{"formula": "β-Ga2O3", "sg": "C2/m", "case": "Be on Ga's site next to interstitial H, charge +1, spin 1/2, on the Ga site with 4 O at a mean 1.84 Å, about C1 symmetry, nucleus: Ga with 4 O at 1.82 to 1.87 Å, 3.36 Å from the atom with the most spin", "xc": "HSE", "e²qQ/h for ⁶⁹Ga [MHz]": 21.7, "EFG asymmetry (Vxx − Vyy)/Vzz": 0.84, "local spin population from Voronoi analysis [electrons]": -0.002, "site-projected net spin of s character (PAW sphere) [electrons]": -0.001, "Np↑ − Np↓ in the atom's PAW sphere [electrons]": -0.002, "d-projected spin magnetization within the atom's PAW sphere [electrons]": 0.001}
{"formula": "wurtzite GaN", "sg": "P6₃mc", "case": "substitutional Mn impurity at the Ga site next to a substitutional S impurity at the N site, charge 0, spin 5/2, about Cs symmetry, nucleus: Ga with 4 N at 1.91 to 1.96 Å, 3.22 Å from the atom with the most spin, mean of 2 alike", "xc": "PBEsol on HSE06 geometries", "e²qQ/h for ⁶⁹Ga [MHz]": -9.10, "local spin population from Voronoi analysis [electrons]": 0.012}